{"formula": "tetragonal Ru2LaAs2 (101)", "sg": "I4/mmm", "case": "As termination above Ru", "xc": "r²SCAN", "out-of-plane displacement of outer arsenic atoms (positive away from the slab centre) [Å]": 0.04}
{"formula": "Cu2HgGeTe2Se2", "sg": "C2", "case": "N on Te's site", "xc": "HSE06", "(0/-) defect level above the top of the valence band [eV]": 0.06, "(0/-) defect level below the bottom of the conduction band [eV]": 0.36}